CaY<sub>3</sub>MgInSe<sub>8</sub> (Pmn2<sub>1</sub>) by HSE06 => computed band gap 2.83 eV
BN (P6<sub>3</sub>/mmc) by HSE06 => computed band gap 5.16 eV; vs measured: band gap = 6.4 eV (hexagonal, approximate)
Ni<sub>8</sub>H<sub>7</sub> (Fm-3m) by r²SCAN => computed band gap 0.00 eV
GdLuScH<sub>3</sub>O<sub>3</sub> (Imm2) by HSE06 => computed band gap 4.30 eV